DFT results

Cu3Ni2Mg (#191) | EAM (force field) (remark: without LO-TO splitting) | highest-frequency Γ mode without LO–TO splitting: 310 cm-1
Ba3NF3 (#221) | DFT (PBEsol) | formation energy: -2.61 eV/atom
Sn3SSe2 (#12) | PET-OMat-S (machine-learned potential) | bulk modulus B: 50 GPa
Sr2MnCdO2Se2 (Cm), on the lattice of Sr2MnZnO2Se2 | WC | largest local magnetic moment (spin contribution): 4.130 Bohr magnetons